First-principles data

Task: estimate the r²SCAN+rVV10 result for Cs2HfF6 (P-3m1).
Answer: cohesive energy per atom 5.27 eV per atom

Q: What does r2SCAN meta-GGA give for Tl4CdI6 (P4/mnc)?
A: The cohesive energy per atom is 2.29 eV per atom.

Task: estimate the r2SCAN meta-GGA result for MoF₅ (C2/m).
Answer: cohesive energy per atom 4.35 eV per atom

Q: What does AFQMC give for sphalerite (ZnS) (on the r2SCAN structure)?
A: The cohesive energy per atom is 3.21 eV per atom.
In the lab, it shows a cohesive energy of 3.11 eV per atom (zincblende).

Task: estimate the r2SCAN meta-GGA result for MoOCl2 (C2/m).
Answer: cohesive energy per atom 4.29 eV per atom

Task: estimate the r²SCAN+rVV10 result for CaZn₂P₂ (P-3m1).
Answer: cohesive energy per atom 3.38 eV per atom

Task: estimate the r2SCAN meta-GGA result for orthorhombic I.
Answer: cohesive energy per atom 1.25 eV per atom
In the lab, it shows a cohesive energy of 1.11 eV per atom (0 K).

Task: estimate the r²SCAN+rVV10 result for orthorhombic Sb₂Se₃ (Pnma).
Answer: cohesive energy per atom 3.03 eV per atom
Measurements on it find a cohesive energy of 2.82 eV per atom (heats of formation).

Task: estimate the r²SCAN+rVV10 result for AlB2-type CrB₂.
Answer: cohesive energy per atom 5.81 eV per atom

Q: What does r2SCAN meta-GGA give for AlBr₃ (P2₁/c)?
A: The cohesive energy per atom is 3.15 eV per atom.
Measurements on AlBr3 (P21/c) find a cohesive energy of 2.95 eV per atom (heats of formation).

Q: What does r2SCAN meta-GGA give for CsInCl₃ (I4/m)?
A: The cohesive energy per atom is 3.13 eV per atom.

Task: estimate the r2SCAN meta-GGA result for Pd2HfGa (Fm-3m).
Answer: cohesive energy per atom 5.09 eV per atom

Task: estimate the r2SCAN meta-GGA result for Cr₂N (P-31m).
Answer: cohesive energy per atom 4.35 eV per atom
Experiment gives Cr2N (P-31m) a cohesive energy of 4.78 eV per atom (hexagonal, atomization enthalpy at 298 K, thermochemical cycle).

Task: estimate the r2SCAN meta-GGA result for GdVO4 (I41/amd).
Answer: cohesive energy per atom 6.59 eV per atom

Q: What does r²SCAN+rVV10 give for Rb₂Zn₃(SeO₃)₄ (P2₁/c)?
A: The cohesive energy per atom is 3.82 eV per atom.

Task: estimate the r2SCAN meta-GGA result for TaMn₂ Laves phase.
Answer: cohesive energy per atom 4.90 eV per atom

Task: estimate the r2SCAN meta-GGA result for α-W.
Answer: cohesive energy per atom 7.98 eV per atom
In experiments on it, the cohesive energy is 203 kcal/mol, or 8.803 eV per atom (heat of sublimation).

Q: What does r2SCAN meta-GGA give for KAg₂SbS₄ (I-42m)?
A: The cohesive energy per atom is 3.11 eV per atom.

Q: What does r2SCAN meta-GGA give for ZnTe (F-43m)?
A: The cohesive energy per atom is 2.44 eV per atom.
When it is measured, the cohesive energy is 109 kcal/mol (ZnS type, atomization enthalpy at 298 K, thermochemical cycle).

Q: What does r²SCAN+rVV10 give for Cs2CdGe3Se8 (P212121)?
A: The cohesive energy per atom is 3.37 eV per atom.

Q: What does r²SCAN+rVV10 give for γ-CuI?
A: The cohesive energy per atom is 2.96 eV per atom.
In the lab, it shows a cohesive energy of 2.66 eV per atom (heats of formation).

Q: What does r2SCAN meta-GGA give for TaCl₃ (C2/m)?
A: The cohesive energy per atom is 4.36 eV per atom.

Q: What does r²SCAN+rVV10 give for L12 Mn3Ir (Pm-3m)?
A: The cohesive energy per atom is 4.86 eV per atom.

Q: What does r²SCAN+rVV10 give for BaHgS₂ (Pmc2₁)?
A: The cohesive energy per atom is 3.68 eV per atom.

Task: estimate the r²SCAN+rVV10 result for Nb₅Ga₃ (I4/mcm).
Answer: cohesive energy per atom 5.79 eV per atom

Task: estimate the r2SCAN meta-GGA result for crocoite (PbCrO₄).
Answer: cohesive energy per atom 4.69 eV per atom
When it is measured, the cohesive energy is 2519.2 kJ/mol (standard enthalpy of atomisation at 298 K).

Q: What does r2SCAN meta-GGA give for δ-NbN?
A: The cohesive energy per atom is 6.70 eV per atom.
Measurements on NbN (Fm-3m) find a cohesive energy of 7.49 eV per atom (NaCl type).

Q: What does RPA give for B2 YRh (on the r2SCAN structure)?
A: The cohesive energy per atom is 5.81 eV per atom.

Task: estimate the r2SCAN meta-GGA result for AlTi₄N₃ MAX phase.
Answer: cohesive energy per atom 6.23 eV per atom

Task: estimate the r2SCAN meta-GGA result for Eu₃S₄ (I-43d).
Answer: cohesive energy per atom 4.84 eV per atom

Q: What does r2SCAN meta-GGA give for orthorhombic SrPbO₃ (Pnma)?
A: The cohesive energy per atom is 4.53 eV per atom.

Q: What does r2SCAN meta-GGA give for Ru₂VGe (Fm-3m)?
A: The cohesive energy per atom is 5.70 eV per atom.